Computed values

According to HSE06, tetragonal SnZn2O4 [I-42d] has a calculated band-gap energy of 2.71 eV.
At the rSCAN level, KBO2 [I-42d] shows a calculated band-gap energy of 7.28 eV.
According to PBEsol+D3(BJ), SiAsH [R3m] (on the lattice of SiPH) has a calculated band-gap energy of 1.47 eV.
According to LDA, Cd5SSe3Te [R3m] (+1.2% uniaxial strain along [11-20]) has a calculated band-gap energy of 0.00 eV.